Calculated properties

Q: What does HSE06+D3(BJ) give for Nb2SeS3 in Cm (remark: doubtful: the cell and its end members may not have kept one structure)?
A: The enthalpy of mixing ΔH_mix from the R3m end members NbSe2 and NbS2 is -7.261 meV per atom.

Task: estimate the PET-MAD-S 1.6 (machine-learned potential) result for Nb4Se7S in R3m (remark: doubtful: it includes the strain energy of another functional's geometry).
Answer: enthalpy of mixing ΔH_mix from the R3m end members NbSe2 and NbS2 -2.294 meV per atom